DFT results

anisotropic Eliashberg theory in r2SCAN gives Sc2Rh3In (space group P-3m1, trigonal) a superconducting temperature by anisotropic Eliashberg theory in r2SCAN, with any correction for spin-orbit coupling of 0.0 K.
anisotropic Eliashberg theory in r2SCAN gives TmZrN2 (space group R-3m) a superconducting temperature by anisotropic Eliashberg theory in r2SCAN, with any correction for spin-orbit coupling of 2.7 K.
anisotropic Eliashberg theory in r2SCAN predicts that Zr5C4O (space group R-3m, rhombohedral) has a superconducting temperature by anisotropic Eliashberg theory in r2SCAN, with any correction for spin-orbit coupling of 21.1 K.
anisotropic Eliashberg theory in r2SCAN predicts that Y2AgAl3 (space group R-3m, rhombohedral) (spin-orbit: if heavy) has a superconducting temperature by anisotropic Eliashberg theory in r2SCAN, with any correction for spin-orbit coupling of 0.1 K.
anisotropic Eliashberg theory in r2SCAN predicts that PrTiN2 (space group Pmmn, orthorhombic) has a superconducting temperature by anisotropic Eliashberg theory in r2SCAN, with any correction for spin-orbit coupling of 12.8 K.
anisotropic Eliashberg theory in r2SCAN gives La2SeCl2 (space group R-3m, rhombohedral) a superconducting temperature by anisotropic Eliashberg theory in r2SCAN, with any correction for spin-orbit coupling of 0.8 K.
anisotropic Eliashberg theory in r2SCAN gives Ti3ZnO (space group Cmcm) a superconducting temperature by anisotropic Eliashberg theory in r2SCAN, with any correction for spin-orbit coupling of 0.6 K.
anisotropic Eliashberg theory in r2SCAN gives La3ZnO (space group Imma, orthorhombic) a superconducting temperature by anisotropic Eliashberg theory in r2SCAN, with any correction for spin-orbit coupling of 2.8 K.
anisotropic Eliashberg theory in r2SCAN predicts that Li2AgGa2 (space group R-3m, rhombohedral) has a superconducting temperature by anisotropic Eliashberg theory in r2SCAN, with any correction for spin-orbit coupling of 0.5 K.
anisotropic Eliashberg theory in r2SCAN predicts that La5RhGa2 (space group Pbam, orthorhombic) has a superconducting temperature by anisotropic Eliashberg theory in r2SCAN, with any correction for spin-orbit coupling of 5.5 K.
anisotropic Eliashberg theory in r2SCAN predicts that YRhSi (space group Pnma, orthorhombic) has a superconducting temperature by anisotropic Eliashberg theory in r2SCAN, with any correction for spin-orbit coupling of 0.3 K.
anisotropic Eliashberg theory in r2SCAN predicts that ScPdGa (space group Pnma, orthorhombic) has a superconducting temperature by anisotropic Eliashberg theory in r2SCAN, with any correction for spin-orbit coupling of 1.6 K.
anisotropic Eliashberg theory in r2SCAN gives orthorhombic ruthenium diboride a superconducting temperature by anisotropic Eliashberg theory in r2SCAN, with any correction for spin-orbit coupling of 1.3 K.
anisotropic Eliashberg theory in r2SCAN predicts that V4GaC3 (space group P6_3/mmc, hexagonal) has a superconducting temperature by anisotropic Eliashberg theory in r2SCAN, with any correction for spin-orbit coupling of 0.0 K.
anisotropic Eliashberg theory in r2SCAN gives La6ZnSi2 (space group Immm) a superconducting temperature by anisotropic Eliashberg theory in r2SCAN, with any correction for spin-orbit coupling of 0.9 K.
anisotropic Eliashberg theory in r2SCAN gives RuRhGa2 (space group Fm-3m, cubic) (spin-orbit: if heavy) a superconducting temperature by anisotropic Eliashberg theory in r2SCAN, with any correction for spin-orbit coupling of 0.0 K.
anisotropic Eliashberg theory in r2SCAN gives Ba3Rh (space group P-31m, trigonal) a superconducting temperature by anisotropic Eliashberg theory in r2SCAN, with any correction for spin-orbit coupling of 0.0 K.
anisotropic Eliashberg theory in r2SCAN predicts that pentamagnesium digallide (space group Ibam, orthorhombic) has a superconducting temperature by anisotropic Eliashberg theory in r2SCAN, with any correction for spin-orbit coupling of 0.3 K.
anisotropic Eliashberg theory in r2SCAN predicts that Zr3InN (space group Cmcm, orthorhombic) has a superconducting temperature by anisotropic Eliashberg theory in r2SCAN, with any correction for spin-orbit coupling of 0.0 K.
anisotropic Eliashberg theory in r2SCAN gives YMgGa3 (space group I-4m2, tetragonal) (spin-orbit: if heavy) a superconducting temperature by anisotropic Eliashberg theory in r2SCAN, with any correction for spin-orbit coupling of 3.9 K.
anisotropic Eliashberg theory in r2SCAN predicts that Li5Ca3Zn2 (space group P4/mbm, tetragonal) has a superconducting temperature by anisotropic Eliashberg theory in r2SCAN, with any correction for spin-orbit coupling of 0.2 K.
anisotropic Eliashberg theory in r2SCAN predicts that ZrCu2Al5 (space group I4/mmm, tetragonal) has a superconducting temperature by anisotropic Eliashberg theory in r2SCAN, with any correction for spin-orbit coupling of 0.0 K.
anisotropic Eliashberg theory in r2SCAN gives BaAgGe (space group P6_3/mmc, hexagonal) (spin-orbit: if heavy) a superconducting temperature by anisotropic Eliashberg theory in r2SCAN, with any correction for spin-orbit coupling of 1.2 K.
anisotropic Eliashberg theory in r2SCAN predicts that TbCoGa5 (space group P4/mmm) has a superconducting temperature by anisotropic Eliashberg theory in r2SCAN, with any correction for spin-orbit coupling of 0.0 K.